First-principles data

[r2SCAN] CdHgGa2Al2Te8 (C2, no. 5) (remark: doubtful: it includes the strain energy of another functional's geometry): mixing energy relative to HgGaAlTe4 and CdGaAlTe4 in the I-4 structure = -0.012 meV atom⁻¹